## Y2Sc2BiSe3 in Cmmm
vdW-DF-cx results
density of states within about 0.2 eV of the Fermi energy: 0.490 states/eV per atom

## C3H6CrN2O6 in P2_1/m, #11, (001) in-plane biaxial strain of -2.25%
HSE06 results
calculated band gap: 2.82 eV